Calculated properties

ordered AgAl0.75In0.25Se2 (space group C2, monoclinic)
functional: r2SCAN
formation enthalpy: -0.69 eV atom⁻¹

Ni3Sn (space group P6_3/mmc, hexagonal), Co_{Sn} center, substitution level 1/6
functional: PBEsol
DOS near EF (about ±0.4 eV): 1.042 states/eV per atom
degree of spin polarisation around EF: -19.95 %
net spin magnetic moment per cell: 3.616 μB
largest local magnetic moment (spin contribution): 1.924 μB